monoclinic zirconia, oxygen-hafnium pair (O$_{\mathrm{i}}$–Hf$_{\mathrm{Zr}}$), charge -1, spin 1/2, about C1 symmetry, nucleus: Zr with 8 O at 2.07 to 2.33 Å, 2.11 Å from the atom with the most spin; PBEsol on HSE06 geometries (remark: this charge is never the stable one; the isotropic part is numerically unsure by about 3 MHz; the isotropic part lacks core polarization); isotropic ⁹¹Zr hyperfine coupling a 11.9 MHz
HZO [Pc], yttrium-lanthanum pair (YHf–LaHf), polar orthorhombic phase, Hf and Zr in alternate (001) planes, charge -1, spin 1/2, about C1 symmetry, nucleus: Zr with 7 O at 2.04 to 2.30 Å, 4.04 Å from the atom with the most spin; DD-PBE0 on HSE06 geometries (remark: this charge is never the stable one; the isotropic part is numerically unsure by about 3 MHz; the isotropic part lacks core polarization); isotropic ⁹¹Zr hyperfine coupling a -15.2 MHz
sapphire (alumina), zirconium-germanium pair (ZrAl–GeAl), charge -1, spin 1/2, about C3 symmetry, nucleus: Zr with 6 O at 2.01 to 2.18 Å, part of the defect, 2.68 Å from the atom with the most spin; DD-PBE0 on HSE06 geometries (remark: the isotropic part is numerically unsure by about 3 MHz; the isotropic part lacks core polarization); isotropic ⁹¹Zr hyperfine coupling a -24.9 MHz
zircon-type ZrSiO$_4$, vacancy-phosphorus pair (VO–PSi), charge 0, spin 1/2, about Cs symmetry, nucleus: Zr with 7 O at 2.15 to 2.29 Å, with the most spin; r²SCAN on HSE06 geometries (remark: hardly checked against measurements for such a metal; much of the isotropic part may be the PAW potential's error; the isotropic part is numerically unsure by about 3 MHz; the orbital term is left out, and may be large; the isotropic part lacks core polarization; in a test radical the isotropic part was over 25% off the all-electron value); isotropic ⁹¹Zr hyperfine coupling a 31.3 MHz
m-hafnium oxide, zirconium-fluorine pair (ZrHf–FO), charge 0, spin 1/2, on the O site with 3 Hf at a mean 2.08 Å, about C1 symmetry, nucleus: Zr with 6 O at 2.13 to 2.27 Å and 1 F at 2.22 Å, part of the defect and with the most spin; HSE06 (remark: hardly checked against measurements for such a metal; much of the isotropic part may be the PAW potential's error; the isotropic part is numerically unsure by about 3 MHz; the orbital term is left out, and may be large; the isotropic part lacks core polarization); isotropic ⁹¹Zr hyperfine coupling a 108 MHz